First-principles data

vanadium manganese silicide V3Mn2Si3 (space group P6_3/mcm, no. 193), element: N / r2SCAN / average binding energy per N atom in the voids: 2.44 eV / volumetric strain ΔV/V_0 due to filling with N: 2.8 % / E_hull of the N-filled phase (that phase excluded from the hull): 11 meV/atom / magnitude of ΔV per incorporated N atom: 2.8 Å^3